With DD-PBE0, we obtain for orthorhombic aluminum niobate (AlNbO4) (Cmmm, No. 65) (-1.5% strain applied along the [100] axis) a theoretical minimum direct energy gap of 3.374 eV.